Task: estimate the r2SCAN result for the (13-44) surface of Cu6Hg3As4S12 in R3 (remark: may be polar).
Answer: surface energy 0.32 J/m²

Q: What does r2SCAN give for the (10-2) Na2Ba4O10 surface in C2/m, No. 12?
A: The surface energy is 0.41 J/m².